Computed values

HSE06 predicts that the (110) face of NaO3 (sodium ozonide) [Imm2] (13.4 Å film) has a calculated energy band gap of 0.00 eV.